Calculated properties

Compound; System; Theory; Average distance between the defect Be atom and 3 neighboring N atoms [Å]; Total magnetic moment (spin contribution) [μ_B]
wurtzite GaN; v_{N}–Be_{Ga} complex, q = 0, C3v; DFT-r2SCAN; 1.708; 0